Simulation summary

TaW6 (I4/mmm), vanadium incorporated on the W sublattice (site 3 of 3), 1 in 30
functional: DFT (r2SCAN)
DOS within ~0.4 eV of E_F: 0.361 states/eV per atom

AuAg2 (Fddd), Ga incorporated on the Au sublattice (Ga_Au), 1 in 8
functional: TM
DOS within ~0.4 eV of E_F: 0.279 states/eV per atom

Zr5AlSn2 (C2/c)
functional: hybrid DFT (HSE06)
DOS within ~0.4 eV of E_F: 0.717 states/eV per atom

Ca4RhPd3 (P4/mmm), neutral Pd-on-Rh antisite, 32-atom cell
functional: DFT (r2SCAN)
DOS within ~0.4 eV of E_F: 0.375 states/eV per atom

NiCuAl2 (Fm-3m)
functional: DFT (PBEsol)
DOS within ~0.4 eV of E_F: 0.241 states/eV per atom

ScPdZn4 (F-43m), neutral Pd antisite on the Sc site (Pd_Sc), 24-atom cell
functional: hybrid DFT (HSE06)
remark: doubtful
DOS within ~0.4 eV of E_F: 0.315 states/eV per atom

BaSr2Mg (P4mm)
functional: v2-sregTM
DOS within ~0.4 eV of E_F: 1.239 states/eV per atom

Al2C (P-3m1), Sn incorporated on the Al sublattice (Sn_Al), 1 in 18
functional: HISS
DOS within ~0.4 eV of E_F: 0.081 states/eV per atom